{"formula": "Sc₂RhZn", "sg": "Fm3̄m", "case": "(110) surface, 11.5 Å thick layer", "xc": "optB86b-vdW", "theoretical band gap Eg [eV]": 0.00}
{"formula": "PdAuAg4", "sg": "C2/m", "case": "(100) surface, 4.3 Å film", "xc": "HSE06 hybrid DFT", "theoretical band gap Eg [eV]": 0.00}
{"formula": "RhTaO4", "sg": "P2/c", "case": "(001) surface, 7.7 Å film", "xc": "r2SCAN+rVV10", "theoretical band gap Eg [eV]": 0.37}
{"formula": "Hf₃Ti₂W", "sg": "Cmmm", "xc": "r2SCAN-L", "theoretical band gap Eg [eV]": 0.00}
{"formula": "Pb₆SeS₂Br₆", "sg": "C2/m", "xc": "DFT-LDA", "theoretical band gap Eg [eV]": 1.26}
{"formula": "Cu2Sn3", "sg": "R-3c", "case": "(0001) surface, 10.5 Å film", "xc": "HSE06 hybrid DFT", "theoretical band gap Eg [eV]": 0.00}
{"formula": "HfGeO4", "sg": "I41/a", "case": "(101) surface, 13.2 Å film", "xc": "HSE06 hybrid DFT", "theoretical band gap Eg [eV]": 5.14}
{"formula": "SnPt₃S₂Se₆", "sg": "Pm", "case": "sheet, 2 monolayers", "xc": "HSE06+D3", "theoretical band gap Eg [eV]": 1.46}
{"formula": "BaPdSn", "sg": "P213", "case": "(001) surface, 7.1 Å film", "xc": "HSE06 hybrid DFT", "theoretical band gap Eg [eV]": 0.00}
{"formula": "Ta₅Mo₂", "sg": "C2/m", "case": "(001) surface, 14.3 Å thick layer", "xc": "r2SCAN meta-GGA", "theoretical band gap Eg [eV]": 0.00}
{"formula": "Ta₃NbV", "sg": "C2/m", "case": "(010) surface, 9.1 Å thick layer", "xc": "TASK", "theoretical band gap Eg [eV]": 0.00}
{"formula": "NaInSi2O6", "sg": "C2/c", "case": "(001) surface, 5.1 Å film", "xc": "HSE06 hybrid DFT", "theoretical band gap Eg [eV]": 2.89}
{"formula": "LaGa₃Al", "sg": "I4mm", "case": "(100) surface, 6.7 Å thick layer", "xc": "r2SCAN+SOC", "theoretical band gap Eg [eV]": 0.00}
{"formula": "In₂Al₅GaTe₂Se₂S₄", "sg": "Cm", "xc": "B3LYP", "theoretical band gap Eg [eV]": 1.51}
{"formula": "Zr₃SiN", "sg": "Cmcm", "case": "(100) surface, 3.4 Å thick layer", "xc": "HSEsol", "theoretical band gap Eg [eV]": 0.00}
{"formula": "MnCoB2", "sg": "Pmc21", "case": "(010) surface, 11.9 Å film", "xc": "HSE06 hybrid DFT", "theoretical band gap Eg [eV]": 0.00}